First-principles data

an O vacancy near the interface of SiO2 on Si0.5Ge0.5(001) strained to Si, 0.9 Å into the Si0.5Ge0.5 from interface 1, total charge 0, reaction: Si-Si + H2O → Si-OH + H-Si
functional: HSE06
remark: one path at one site in one model; the bonds that change differ from those named; not checked against measurements
energy of the transition state relative to the neutral site alone and H2O in the gas: 0.40 eV
energy of the final state relative to the neutral site alone and H2O in the gas: -1.03 eV